Calculated properties

## AgAs$_{2}$AuCs$_{4}$ (space group C2/m)
r²SCAN+D3(BJ)-ATM results
electron effective mass m*: 0.39 m0

## BrC$_{2}$ILa$_{2}$N$_{4}$ (space group Pm)
LDA results
remark: doubtful
electron effective mass m*: 1.76 m0

## ScSbO3 (space group R3m)
vdW-DF-C09 results
electron effective mass m*: 0.54 m0

## Ag$_{2}$AuF$_{6}$Na$_{3}$ (space group C2/m)
TASK results
electron effective mass m*: 1.49 m0